Computed values

compound; system; functional; remark; initial-state In 1s core-level binding energy shift relative to the In average in the defect-free film [eV]; initial-state In 1s core-level binding energy shift relative to the same atom in the defect-free structure [eV]
amorphous oxide with a metal composition of In:Ga:Zn = 4:2:3; "In atom (bonded to 4 O; 3.08 Å from the defect) at an O vacancy holding two H (charge +2; as one H on metal and a hydroxyl; the missing O was bonded to 1 In, 1 Ga and 2 Zn; nearest metals Ga at 1.8 Å, Zn at 2.1 Å, In at 2.5 Å, Zn at 2.9 Å and Zn at 3.5 Å)"; DFT-r2SCAN; "not checked against measurements; a learned potential made the glass; without the cell's charged background, about 0.2 eV higher per unit of positive charge; with the core hole its sign may differ"; 0.50; 0.42
amorphous oxide with a metal composition of In:Ga:Zn = 10:1:1; "In atom (bonded to 6 O; 3.97 Å from the defect) at an O vacancy holding two H (charge 0; as two H on metals; the missing O was bonded to 3 In and 1 Zn; nearest metals In at 2.1 Å, In at 2.2 Å, Zn at 2.3 Å, In at 3.1 Å and In at 3.2 Å)"; DFT-r2SCAN; "not checked against measurements; a learned potential made the glass; with the core hole its sign may differ"; -0.10; 0.12
amorphous oxide with a metal composition of In:Ga:Zn = 3:2:1; "In atom (bonded to 5 O; 2.87 Å from the defect) at interstitial H (charge +1; as a hydroxyl; nearest metals Ga at 2.4 Å, In at 2.6 Å, In at 2.9 Å, In at 2.9 Å and In at 3.1 Å)"; DFT-r2SCAN; "not checked against measurements; a learned potential made the glass; includes a lasting rearrangement of the glass; without the cell's charged background, about 0.2 eV higher per unit of positive charge; with the core hole its sign may differ"; 0.24; 0.13
amorphous InGaZnO4; "In atom (neighbours O at 2.10, 2.11, 2.12, 2.14, 2.15 and 2.51 Å; nearest metal Zn at 3.09 Å; 3.1 Å from the defect) at interstitial H (charge +1; as a hydroxyl; nearest metals In at 2.5 Å, In at 2.7 Å, Ga at 2.7 Å, Ga at 2.9 Å and In at 3.1 Å)"; DFT-r2SCAN; "not checked against measurements; a learned potential made the glass; without the cell's charged background, about 0.2 eV higher per unit of positive charge; with the core hole its sign may differ"; -0.07; 0.35
amorphous In-Ga-Zn oxide (In:Ga:Zn = 2:1:2); "In atom (bonded to 6 O; 3.54 Å from the defect) at an O vacancy holding two H (charge 0; as two H on metals; the missing O was bonded to 2 In, 1 Ga and 1 Zn; nearest metals Zn at 1.9 Å, In at 2.2 Å, Ga at 2.3 Å, In at 2.6 Å and Zn at 3.1 Å)"; DFT-r2SCAN; "not checked against measurements; a learned potential made the glass; includes a lasting rearrangement of the glass; with the core hole its sign may differ"; -0.27; -0.15
am-In₂O₃; "In atom (bonded to 5 O; 3.88 Å from the defect) at an O vacancy (charge +2; the missing O was bonded to 4 In; nearest metals In at 2.1 Å, In at 2.2 Å, In at 2.9 Å, In at 3.0 Å and In at 3.9 Å)"; DFT-r2SCAN; "not checked against measurements; a learned potential made the glass; without the cell's charged background, about 0.2 eV higher per unit of positive charge; with the core hole its sign may differ"; 0.20; -0.01
amorphous oxide with a metal composition of In:Ga:Zn = 1:4:1; "In atom (bonded to 5 O; 3.18 Å from the defect) at interstitial H (charge +1; as a hydroxyl; nearest metals In at 2.5 Å, In at 2.7 Å, Ga at 3.0 Å, In at 3.2 Å and In at 3.3 Å)"; DFT-r2SCAN; "not checked against measurements; a learned potential made the glass; without the cell's charged background, about 0.2 eV higher per unit of positive charge; with the core hole its sign may differ"; 0.42; 0.06
amorphous InGaO_x (In/Ga = 3/1); "In atom (bonded to 6 O; 2.77 Å from the defect) at interstitial H (charge +1; as a hydroxyl; nearest metals In at 2.4 Å, Ga at 2.7 Å, In at 2.7 Å, In at 2.8 Å and In at 2.9 Å)"; DFT-r2SCAN; "not checked against measurements; a learned potential made the glass; without the cell's charged background, about 0.2 eV higher per unit of positive charge; with the core hole its sign may differ"; 0.07; 0.39
amorphous oxide with a metal composition of In:Ga:Zn = 5:1:3; "In atom (bonded to 5 O; 2.68 Å from the defect) at interstitial H (charge +1; as a hydroxyl; nearest metals Zn at 2.2 Å, Ga at 2.5 Å, In at 2.7 Å, In at 2.7 Å and In at 2.7 Å)"; DFT-r2SCAN; "not checked against measurements; a learned potential made the glass; the structure isn't a minimum in HSE06; without the cell's charged background, about 0.2 eV higher per unit of positive charge; with the core hole its sign may differ"; 0.59; 0.40
amorphous oxide with a metal composition of In:Ga:Zn = 5:1:6; "In atom (bonded to 5 O; 3.60 Å from the defect) at an O vacancy (charge +2; the missing O was bonded to 2 In and 1 Zn; nearest metals Zn at 2.1 Å, In at 2.4 Å, In at 2.4 Å, Zn at 3.0 Å and In at 3.3 Å)"; DFT-r2SCAN; "not checked against measurements; a learned potential made the glass; includes a lasting rearrangement of the glass; without the cell's charged background, about 0.2 eV higher per unit of positive charge; with the core hole its sign may differ"; 0.14; 0.15
amorphous oxide with a metal composition of In:Ga:Zn = 2:1:1; "In atom (bonded to 5 O; to 6 O without the defect; 2.55 Å from the defect) at an O vacancy (charge 0; the missing O was bonded to 3 In and 1 Zn; nearest metals Zn at 1.7 Å, In at 2.1 Å, In at 2.1 Å, In at 2.6 Å and In at 3.5 Å)"; DFT-r2SCAN; "not checked against measurements; a learned potential made the glass; with the core hole its sign may differ"; 0.05; 0.15
amorphous InZnO_x (In/Zn = 1/3); "In atom (bonded to 5 O; 3.64 Å from the defect) at interstitial H (charge -1; as a hydroxyl; nearest metals In at 2.3 Å, Zn at 2.4 Å, Zn at 2.6 Å, In at 2.7 Å and Zn at 2.7 Å)"; DFT-r2SCAN; "not checked against measurements; a learned potential made the glass; it may ionize in a larger cell; metals trap two of the electrons, and in HSE06 such forms are almost never as stable as charge +1; without the cell's charged background, about 0.2 eV higher per unit of positive charge; with the core hole its sign may differ"; 0.16; 0.22
amorphous oxide with a metal composition of In:Ga:Zn = 3:1:1; "In atom (bonded to 5 O; 2.59 Å from the defect) at interstitial H (charge +1; as a hydroxyl; nearest metals In at 2.6 Å, In at 2.6 Å, In at 2.8 Å, In at 2.9 Å and In at 3.1 Å)"; DFT-r2SCAN; "not checked against measurements; a learned potential made the glass; without the cell's charged background, about 0.2 eV higher per unit of positive charge; with the core hole its sign may differ"; 0.54; 0.28
amorphous In-Ga-Zn oxide (In:Ga:Zn = 2:3:1); "In atom (bonded to 6 O; to 5 O without the defect; 3.72 Å from the defect) at an O vacancy holding one H (charge -1; as H on metal; the missing O was bonded to 1 In and 2 Ga; nearest metals Ga at 1.6 Å, Ga at 2.2 Å, In at 2.5 Å, Ga at 2.7 Å and Ga at 3.5 Å)"; DFT-r2SCAN; "not checked against measurements; a learned potential made the glass; it may ionize in a larger cell; metals trap two of the electrons, and in HSE06 such forms are almost never as stable as charge +1; without the cell's charged background, about 0.2 eV higher per unit of positive charge; with the core hole its sign may differ"; 0.35; -0.11
amorphous oxide with a metal composition of In:Ga:Zn = 3:1:2; "In atom (bonded to 6 O; 3.50 Å from the defect) at interstitial H (charge -1; as H on metal; nearest metals Ga at 1.7 Å, In at 1.9 Å, Zn at 2.2 Å, Ga at 3.0 Å and In at 3.4 Å)"; DFT-r2SCAN; "not checked against measurements; a learned potential made the glass; the structure isn't a minimum in HSE06; usually not the lowest form at this charge; without the cell's charged background, about 0.2 eV higher per unit of positive charge; with the core hole its sign may differ"; 0.11; 0.09
amorphous InGaO_x (In/Ga = 1/1); "In atom (bonded to 5 O; to 6 O without the defect; 2.49 Å from the defect) at an O vacancy (charge 0; the missing O was bonded to 4 In; nearest metals In at 1.7 Å, In at 2.1 Å, In at 2.5 Å, In at 2.6 Å and Ga at 3.8 Å)"; DFT-r2SCAN; "not checked against measurements; a learned potential made the glass; includes a lasting rearrangement of the glass; with the core hole its sign may differ"; -0.25; -0.06